DFT results

When a neutral vacancy on the Pd sublattice in Ca$_2$Pd$_2$Cu$_4$P$_5$ (space group I4/mmm, tetragonal) (26-atom supercell) is calculated with MS0, the average DOS within approximately ±0.4 eV of the Fermi level is 0.287 states/eV per atom. We ran r²SCAN on a neutral vacancy on the Br sublattice (5-fold site) in RbCu$_2$Br$_3$ (space group Cmcm, orthorhombic) (24-atom supercell) and found that its calculated widest band gap in the vicinity of the Fermi level is 0.710 eV and its calculated HOMO-LUMO gap is 0.472 eV.